Computed values

PBEsol gives Cs3Ag3Sb2 in R-3m (temperature: 600, doping: 19) a theoretical bandgap used in the calculation (negative if the bands overlap) of 1.22 eV. r2SCAN's bands with HSE06's correction to the gap (without spin-orbit coupling) gives tetragonal N1 Nd1 O1 Sr1 in P4/mmm, tetragonal (temperature: 600, doping: 20) (remark: 4f levels left out) a theoretical bandgap used in the calculation (negative if the bands overlap) of 1.08 eV. r2SCAN's bands with HSE06's correction to the gap (without spin-orbit coupling) gives LiBiTe2 in R-3m (temperature: 300, doping: 19) a theoretical bandgap used in the calculation (negative if the bands overlap) of 1.59 eV. r2SCAN's bands with HSE06's correction to the gap (without spin-orbit coupling) gives SrAlGeH in P3m1 (temperature: 300, doping: 19) a theoretical bandgap used in the calculation (negative if the bands overlap) of 1.21 eV. r2SCAN's bands with HSE06's correction to the gap (without spin-orbit coupling) gives Li3CuTiSe4 in P-42m (temperature: 600, doping: 21) a theoretical bandgap used in the calculation (negative if the bands overlap) of 2.37 eV.